vdW-DF3-opt1 predicts that AlGaPbS$_{4}$ in P4/nbm has an enthalpy of formation of -0.92 eV per atom.